orthorhombic CoRu$_6$Cu$_5$ intermetallic (Immm); DFT (PBEsol); computed VBM–CBM gap 0.00 eV
ZrTaMo2S8 (Pmm2); rev-vdW-DF2; D(E) averaged from about 0.4 eV below to about 0.4 eV above E$_F$ 0.540 states/eV per atom
cubic perovskite lanthanum gallate; HSE06+D3; D$_{calc}$ 7.410 g/cm³; average distance from each atom to its closest neighbor 2.090 Å; lattice parameter along the a axis 3.860 Å; avg. NN distance at the La site (4 neighbors) 2.729 Å; vs experiment: LaGaO3 (perovskite, Pnma): density 7.208 g/cm³ (from unit-cell volume)
trigonal ScGeIO$_6$ (P312), fixed ScPbIO$_6$ cell; HSE06+BSE; median of the optical transition energies 5.891 eV